{"formula": "VH4O2BrCl", "sg": "Cm", "xc": "PBEsol+SOC", "remark": "not the ground state; doubtful: the cell and its end members may not have kept one structure", "alloy formation enthalpy from the C2/m parent compounds VH₄O₂Cl₂ and VH₄O₂Br₂ [meV atom⁻¹]": 2.812}